DFT results

## ordered K$_{0.5}$Li$_{0.5}$NO$_3$ (R-3)
r²SCAN results
volume per atom: 12.5 Å3/atom